Simulation summary

Calculations on a Ga atom (neighbours O at 1.82, 1.83, 1.85 and 1.87 Å; nearest metal Ga at 2.89 Å) in reduced-density amorphous InGaZnO4 (ρ = 5.53 g cm⁻³) (quenched structure 8, no defects) with LAK ΔSCF on r²SCAN geometries (remark: not checked against measurements; a learned potential made the glass) yield a core-level Ga 2p binding-energy shift (relative to its element's mean in the defect-free film) of 0.23 eV.
With PBEsol ΔSCF on r²SCAN geometries, we obtain for a sulfur-on-oxygen substitution adjacent to a fluorine-on-oxygen substitution in monoclinic gallium sesquioxide (charge +1, on the O site with 3 Ga at 1.84 to 1.94 Å, atom: Ga with 3 O at 1.81 to 1.83 Å and 1 F at 1.95 Å, 1.9 Å from the defect) (remark: such values missed their lab check, which had only other elements) a core-level Ga 2p binding-energy shift (relative to the same site in the perfect crystal) of 0.86 eV and a core-level Ga 2p binding-energy shift (relative to the mean over Ga's sites in the perfect crystal) of 0.93 eV.